Computed values

Ge1 Hf1 Ru4 Zn2 in P4/mmm, no. 123 was studied in optB88-vdW, where its calculated energy gap equals 0.00 eV.
Within vdW-DF-cx, Ge2 Sn1 in P4/nmm, no. 129 is found to have an average DOS within approximately ±0.2 eV of the Fermi level of 0.479 states/eV per atom.
AgGaTeS in I212121 was studied in r2SCAN (remark: doubtful), where its harmonic mean of the directional hole effective masses equals 0.585 m_0.
Within r2SCAN, Al1 As2 Ga2 In1 Sb2 in Cm, no. 8 (-1% uniaxial strain along [001]) is found to have a lowest ω_opt(Γ) (< 0 if imaginary) of 48.53 cm⁻¹.